formula & symmetry & functional & formation energy relative to the convex hull [meV per atom] & cohesive energy [eV per atom] & ρ [g/cm3] & formation energy with SOC [eV per atom] \\
\hline
NaAcH2F6 & C2/c & r2SCAN & 66 & 4.52 & 4.88 & -3.060 \\